First-principles data

Within r2SCAN meta-GGA, Cd2P3Cl in C2/c (at 600 K) is found to have a lattice thermal conductivity of 0.93 W/(m K), an isotopically pure lattice thermal conductivity of 0.93 W/(m K), a lattice thermal conductivity in 100 nm grains of 0.75 W/(m K), a lattice thermal diffusivity of 0.52 mm²/s, an isochoric heat capacity of 1.78 MJ/(m³ K) and a heat capacity weighted anharmonic linewidth percent of frequency of 7.9.
Within r²SCAN+U, MnHfO₃ in R3̄ (evaluated at temperature T = 600 K) is found to have a lattice thermal conductivity (a) of 3.4 W/(m K), a lattice thermal conductivity (b) of 3.4 W/(m K) and a lattice thermal conductivity (c) of 2.8 W/(m K).